{"formula": "3C-SiC:Te (F-43m, [Te] = 3.0×10²¹ cm⁻³, 6.25% of Si sites)", "case": "neutral dopants arranged periodically, fixed undoped r2SCAN cell, without spin-orbit interaction", "xc": "TASK on r²SCAN geometries", "remark": "the same calculation in HSE06 missed its lab check; the Fermi level is uncertain", "Fermi level with the valence band maximum set to zero [eV]": 3.174}